Calculated properties

- manganese iron technetium oxide MnFe2TcO6 (space group #155): r²SCAN+U volume 10.7 Å3/atom
- calcium arsenide CaAs (space group #189): HSE06 computed band gap 0.40 eV
- cesium silver iodide CsAg2I3 (space group #63): r²SCAN+rVV10 shear modulus 6 GPa, modulus of elasticity 15 GPa
- potassium sodium iridium oxide K4Na2Ir2O7 (space group #12): r2SCAN net magnetization 0.00 Bohr magnetons per atom
- rubidium gold bromide RbAuBr2 (space group #166): r²SCAN+rVV10 shear modulus 7 GPa, modulus of elasticity 18 GPa
- Lu2CuPS2 (space group #160): r2SCAN shear modulus 47 GPa, modulus of elasticity 119 GPa
- CoGeF8 (space group P21/c): derived from the filling of voids (a learned potential's choice of filling) Li insertion capacity 92 mAh/g
- Co4Si3B (space group #146): r2SCAN formation energy from the elements -0.31 eV/atom